Calculated properties

ScHfN2 (C2/m) (slab: large) was studied in DFT (r2SCAN), where its adsorption energy of CO calculated with the r²SCAN functional equals -0.772 eV.
Within DFT (r2SCAN), the (1 1 0) surface plane of Ag2 Si1 Te4 Zn1 (I-4) is found to have an adsorption energy of CO calculated with the r²SCAN functional of -0.44 eV, an adsorption energy of H2O calculated with the r²SCAN functional of -0.93 eV and a r²SCAN relative adsorption energy ΔΔE_ads(CO − H2O) of 0.49 eV.
The (0 1 0) surface plane of perovskite calcium iridate (slab: large) was studied in DFT (r2SCAN), where its adsorption energy of CO calculated with the r²SCAN functional equals -2.126 eV.
Within DFT (r2SCAN), Ti8N5 (P-4m2) (remark: −4.75 eV on another face) is found to have an adsorption energy of CO calculated with the r²SCAN functional of -3.67 eV.